Simulation summary

Q: What does DFT-HSE06 give for a sheet of SiTe in P-3m1 (1 layer) (remark: doubtful: it includes the strain energy of another functional's geometry)?
A: The formation energy from the elements is 0.04 eV per atom.

Task: estimate the DFT-PBEsol result for the point defect Sc<sub>Zn</sub><sup>0</sup> in Sc2 Sn1 Zn2 in P4/mbm (supercell size: 30 atoms, reference: pure elements).
Answer: E<sub>f</sub> 1.69 eV

Task: estimate the BEEF-vdW result for the point defect Te<sub>Sb</sub> in As3 In6 P2 Sb1 in P-4m2 (sublattice concentration 1/4) (remark: doubtful: it includes the strain energy of another functional's geometry).
Answer: ΔE<sub>sub</sub> -0.19 eV

Task: estimate the DFT-PBEsol result for the (11-20) surface of La2GaAl2Ge in P-6m2 (6.5 Å film).
Answer: DOS within ~0.2 eV of E<sub>F</sub> 0.927 states/eV per atom

Task: estimate the DFT-PBEsol result for ordered Ba<sub>4</sub>Si<sub>0.5</sub>Ge<sub>0.5</sub>Br<sub>4</sub> in P-1.
Answer: mixing enthalpy with respect to C2/m Ba<sub>4</sub>SiBr<sub>4</sub> and C2/m Ba<sub>4</sub>GeBr<sub>4</sub> -0.012 meV atom⁻¹

Q: What does HSE12 give for the point defect Fe<sub>Zn</sub> (site 1 of 3) in ordered Hg<sub>0.4</sub>Zn<sub>0.6</sub>Se<sub>0.6</sub>Te<sub>0.4</sub> in Cm (sublattice concentration 1/9)?
A: The theoretical max. energy gap near E<sub>F</sub> is 1.052 eV, the theoretical ε(lowest unoccupied) − ε(highest occupied) is 1.052 eV, the net spin magnetic moment per cell is 4 Bohr magnetons and the maximum site-projected spin moment is 3.590 Bohr magnetons.

Q: What does DFT-r2SCAN give for the (100) surface of Hf1 N2 O1 Zr1 in I4mm (slab thickness = 8.0 Å)?
A: The E<sub>vac</sub> − E<sub>VBM</sub> is 4.92 eV.

Task: estimate the MACE-MPA-0 (machine-learned potential) result for Sc2AgGa2 in C2/m.
Answer: wavenumber of the lowest-lying optical phonon at the Brillouin zone centre (negative if imaginary) 61.05 cm-1